{"compound": "Cu4 In2 Sc1 Ti1", "space_group": "P4/mmm", "method": "DFT (r2SCAN)", "TCR at room temperature [% per K]": 0.36, "ρ(77 K) [μΩ-cm]": 2.6, "300 K resistivity of a 8 nm line along the most conductive of the three axes [μΩ-cm]": 26, "current-weighted carrier mean free path ℓ (300 K) [nm]": 12, "τ_Drude (300 K) [fs]": 20, "electronic thermal conductivity from the Wiedemann–Franz law at room temperature [W m-1 K-1]": 49}
{"compound": "Al3 Ge2 O14 Sb1 Sr3", "space_group": "P321", "system": "absolute temperature 300 K", "method": "DFT (r2SCAN)", "lattice thermal conductivity [W m-1 K-1]": 2.3, "isotopically pure lattice thermal conductivity [W m-1 K-1]": 2.3, "phonon thermal conductivity κph in grains of size 100 nm [W m-1 K-1]": 2.0, "lattice thermal diffusivity [mm²/s]": 1.0, "CV per unit volume [MJ/(m³ K)]": 2.28, "heat-capacity-weighted anharmonic phonon linewidth as a percentage of frequency": 2.3}
{"compound": "CuSbAs2", "space_group": "I-42d", "method": "r²SCAN+rVV10", "square root of the per-axis mean-square displacement (MSD) of Cu at 0 K [Å]": 0.049, "square root of the per-axis mean-square displacement (MSD) of Sb at 0 K [Å]": 0.039, "square root of the per-axis mean-square displacement (MSD) of As at 0 K [Å]": 0.044}
{"compound": "CsCl-type BaS", "system": "free holes", "method": "HSE06 + spin-orbit coupling", "Seebeck coefficient at 900 K and a carrier concentration of 1e+18 cm⁻³ [uV/K]": 764, "Seebeck coefficient at 900 K and a carrier concentration of 1e+19 cm⁻³ [uV/K]": 566, "Seebeck coefficient at 900 K and a carrier concentration of 1e+20 cm⁻³ [uV/K]": 370, "Seebeck coefficient at 900 K and a carrier concentration of 1e+21 cm⁻³ [uV/K]": 193}
{"compound": "Ag2 Ge1 Hg1 S3 Se1", "space_group": "Cm", "system": "mobile electrons", "method": "HSE06 + spin-orbit coupling", "Seebeck coefficient at 600 K and a carrier concentration of 1e+18 cm⁻³ [uV/K]": -337, "Seebeck coefficient at 600 K and a carrier concentration of 1e+19 cm⁻³ [uV/K]": -158, "Seebeck coefficient at 600 K and a carrier concentration of 1e+20 cm⁻³ [uV/K]": -52}
{"compound": "A15 Nb3Te", "method": "DFT (r2SCAN)", "free-carrier plasma frequency [eV]": 4.6, "r.m.s. band velocity at the Fermi level [×10⁶ m/s]": 0.54, "density of states at the Fermi level for both spins [per eV per atom]": 0.51, "λep": 0.62, "transport electron-phonon coupling constant": 0.64, "λtr-weighted median phonon energy [meV]": 19}
{"compound": "Ga2 Hg1 Se2", "space_group": "R-3m", "method": "r²SCAN and r²SCAN+rVV10", "static relative permittivity": 9.2}
{"compound": "Ca1 O6 W2", "space_group": "C2/m", "system": "absolute temperature 600 K", "method": "r²SCAN+U", "phonon frequency below which 50% of the heat is carried for a grain size of 100 nm [cm-1]": 75, "phonon frequency below which 90% of the heat is carried for a grain size of 100 nm [cm-1]": 292}
{"compound": "Br1 N1 O3", "space_group": "P212121", "system": "free holes", "method": "r²SCAN + spin-orbit coupling", "Seebeck coefficient at 600 K and a carrier concentration of 1e+18 cm⁻³ [uV/K]": 693, "Seebeck coefficient at 600 K and a carrier concentration of 1e+19 cm⁻³ [uV/K]": 495, "Seebeck coefficient at 600 K and a carrier concentration of 1e+20 cm⁻³ [uV/K]": 301, "Seebeck coefficient at 600 K and a carrier concentration of 1e+21 cm⁻³ [uV/K]": 138}
{"compound": "Ca3 Cl3 P1", "space_group": "Pm-3m", "system": "absolute temperature 300 K", "method": "r²SCAN+rVV10", "phonon frequency below which 50% of the heat is carried for a grain size of 100 nm [cm-1]": 119, "phonon frequency below which 90% of the heat is carried for a grain size of 100 nm [cm-1]": 230}
{"compound": "Ba2 O2 Se2 Sn1", "space_group": "I4/mmm", "system": "absolute temperature 300 K", "method": "DFT (r2SCAN)", "median mean free path of heat carriers [nm]": 34, "v_median of heat-carrying phonons [km s⁻¹]": 2.6, "median τph (heat carriers) [ps]": 10}
{"compound": "Li1 O4 P1 V1", "space_group": "Cmcm", "method": "r²SCAN+U", "mean on-site force constant Φii of Li [N/m]": 67, "mean on-site force constant Φii of V [N/m]": 222, "mean on-site force constant Φii of P [N/m]": 1016, "mean on-site force constant Φii of O [N/m]": 342}
{"compound": "Cr1 S3 Sm1", "space_group": "Pnma", "system": "absolute temperature 300 K", "method": "DFT (r2SCAN)", "median group speed of heat-carrying modes in the direction of best heat conduction [km s⁻¹]": 2.0, "median lifetime of phonons carrying heat along the best-conducting direction [ps]": 6.2}
{"compound": "Ca2PbSi3O9", "space_group": "P-1", "method": "DFT (r2SCAN)", "remark": "without LO-TO splitting", "highest-frequency Γ mode without LO–TO splitting [cm-1]": 1037}
{"compound": "CuRu2O6", "space_group": "P42/mnm", "method": "DFT (r2SCAN)", "mean phonon frequency [cm-1]": 374, "equivalent Debye temperature for the first phonon frequency moment [K]": 717, "largest gap in the phonon spectrum [cm-1]": 0, "ZPE [meV atom⁻¹]": 69.5, "specific heat cv at 298 K [J g⁻¹ K⁻¹]": 0.467}
{"compound": "Ba1 Mo1 O6 Sb1", "space_group": "P312", "system": "absolute temperature 300 K", "method": "r²SCAN+U", "median velocity of phonons carrying heat along the worst-conducting direction [km s⁻¹]": 1.7, "median heat-carrier lifetime in the least thermally conductive direction [ps]": 9.7}